Calculated properties

We ran r²SCAN on Mg2Sb in I4/mmm and found that its shear modulus is 21.0 GPa, its Young's modulus is 55.4 GPa, its Poisson ratio is 0.32, its density is 4.03 g/cm³, its hydrostatic bulk modulus is 50.1 GPa and its universal anisotropy index is 0.70. We ran r²SCAN on LaSn2 in Cmmm and found that its shear modulus is 27.6 GPa, its Young's modulus is 70.0 GPa, its Poisson ratio is 0.27, its density is 7.01 g/cm³, its hydrostatic bulk modulus is 46.4 GPa and its universal anisotropy index is 1.5. When ordered NiGa0.5Al1.5 in P-4m2 is calculated with r²SCAN, the shear modulus is 54.4 GPa, the Young's modulus is 142 GPa, the Poisson ratio is 0.31, the density is 4.99 g/cm³, the hydrostatic bulk modulus is 123 GPa and the universal anisotropy index is 0.00. When queitite (Pb4Zn2Si3O11(SO4)) is calculated with r²SCAN, the shear modulus is 26.9 GPa, the Young's modulus is 69.4 GPa, the Poisson ratio is 0.29, the density is 6.10 g/cm³, the hydrostatic bulk modulus is 53.7 GPa and the universal anisotropy index is 0.61. When Pb4Zn2Si3O11(SO4) (P21) is measured, the density is 6.07 g/cm³ (queitite). We ran r2SCAN+rVV10 on Sr2NiGa in R3m and found that its shear modulus is 6.5 GPa, its Young's modulus is 17.9 GPa, its Poisson ratio is 0.39, its density is 4.02 g/cm³, its hydrostatic bulk modulus is 25.0 GPa and its universal anisotropy index is 2.1. We ran r²SCAN on Remeika phase Ca3Co4Sn13 and found that its shear modulus is 28.5 GPa, its Young's modulus is 76.1 GPa, its Poisson ratio is 0.33, its density is 7.21 g/cm³, its hydrostatic bulk modulus is 76.3 GPa and its universal anisotropy index is 0.39. We ran r²SCAN on V2Ir3Ga in P4/mmm and found that its shear modulus is 123 GPa, its Young's modulus is 318 GPa, its Poisson ratio is 0.30, its density is 15 g/cm³, its hydrostatic bulk modulus is 260 GPa and its universal anisotropy index is 0.42. We ran r²SCAN on Tm3Au3Sb4 in I-43d and found that its shear modulus is 43.2 GPa, its Young's modulus is 112 GPa, its Poisson ratio is 0.29, its density is 11.1 g/cm³, its hydrostatic bulk modulus is 90.3 GPa and its universal anisotropy index is 0.00. When Si2NCl5 in P2_1/c is calculated with r2SCAN+rVV10, the shear modulus is 4.5 GPa, the Young's modulus is 11.6 GPa, the Poisson ratio is 0.29, the density is 2.01 g/cm³, the hydrostatic bulk modulus is 8.9 GPa and the universal anisotropy index is 1.9. When La2Ta2O7F2 in C2/m is calculated with r²SCAN, the shear modulus is 53.9 GPa, the Young's modulus is 142 GPa, the Poisson ratio is 0.32, the density is 7.06 g/cm³, the hydrostatic bulk modulus is 120 GPa and the universal anisotropy index is 1.9. When Zr8C3O2 in C2/m is calculated with r²SCAN, the shear modulus is 94.5 GPa, the Young's modulus is 239 GPa, the Poisson ratio is 0.27, the density is 6.61 g/cm³, the hydrostatic bulk modulus is 169 GPa and the universal anisotropy index is 0.13. We ran r²SCAN on BaMgPF in P4/nmm and found that its shear modulus is 31.2 GPa, its Young's modulus is 77.9 GPa, its Poisson ratio is 0.25, its density is 3.96 g/cm³, its hydrostatic bulk modulus is 51.3 GPa and its universal anisotropy index is 0.35. We ran r²SCAN on Ni2PtGe in P4/mmm and found that its shear modulus is 86.4 GPa, its Young's modulus is 229 GPa, its Poisson ratio is 0.33, its density is 12.8 g/cm³, its hydrostatic bulk modulus is 220 GPa and its universal anisotropy index is 0.21. When Ti2MnPt2CuAl2 in P-4m2 is calculated with r²SCAN, the shear modulus is 49.4 GPa, the Young's modulus is 134 GPa, the Poisson ratio is 0.36, the density is 9.44 g/cm³, the hydrostatic bulk modulus is 160 GPa and the universal anisotropy index is 3.2. We ran r²SCAN on Co2Si-type Ni2Ge and found that its shear modulus is 48.1 GPa, its Young's modulus is 133 GPa, its Poisson ratio is 0.38, its density is 9.10 g/cm³, its hydrostatic bulk modulus is 180 GPa and its universal anisotropy index is 0.30. When TiPd6Bi in P4/mmm is calculated with r²SCAN, the shear modulus is 56.1 GPa, the Young's modulus is 151 GPa, the Poisson ratio is 0.34, the density is 11.6 g/cm³, the hydrostatic bulk modulus is 160 GPa and the universal anisotropy index is 0.23. When Nb3Mo3Si2 in R32 is calculated with r²SCAN, the shear modulus is 124 GPa, the Young's modulus is 315 GPa, the Poisson ratio is 0.27, the density is 8.34 g/cm³, the hydrostatic bulk modulus is 227 GPa and the universal anisotropy index is 0.08. When Ru4Ir5Zn in P4/mmm is calculated with r²SCAN, the shear modulus is 187 GPa, the Young's modulus is 467 GPa, the Poisson ratio is 0.25, the density is 17.1 g/cm³, the hydrostatic bulk modulus is 313 GPa and the universal anisotropy index is 0.19. We ran r2SCAN+U on SrMnAsO6 in P312 and found that its shear modulus is 43.8 GPa, its Young's modulus is 116 GPa, its Poisson ratio is 0.33, its density is 4.59 g/cm³, its hydrostatic bulk modulus is 108 GPa and its universal anisotropy index is 2.0. We ran r2SCAN+rVV10 on Sr6S5 in C2/m and found that its shear modulus is 30.4 GPa, its Young's modulus is 74.4 GPa, its Poisson ratio is 0.22, its density is 3.49 g/cm³, its hydrostatic bulk modulus is 45.0 GPa and its universal anisotropy index is 0.26. We ran r2SCAN+rVV10 on PtO2(O2) in C2/m and found that its shear modulus is 27.4 GPa, its Young's modulus is 68.6 GPa, its Poisson ratio is 0.25, its density is 6.56 g/cm³, its hydrostatic bulk modulus is 24.5 GPa and its universal anisotropy index is 13. We ran r²SCAN on Ni3Cu2Zn2 in C2/m and found that its shear modulus is 60.7 GPa, its Young's modulus is 163 GPa, its Poisson ratio is 0.34, its density is 9.02 g/cm³, its hydrostatic bulk modulus is 169 GPa and its universal anisotropy index is 2.0. When MgNi4P2 in P4_2/mnm is calculated with r²SCAN, the shear modulus is 64.1 GPa, the Young's modulus is 171 GPa, the Poisson ratio is 0.34, the density is 6.33 g/cm³, the hydrostatic bulk modulus is 175 GPa and the universal anisotropy index is 0.12. When LaAgTe2 in P2/m is calculated with r2SCAN+rVV10, the shear modulus is 13.8 GPa, the Young's modulus is 37.0 GPa, the Poisson ratio is 0.34, the density is 6.24 g/cm³, the hydrostatic bulk modulus is 38.2 GPa and the universal anisotropy index is 1.5.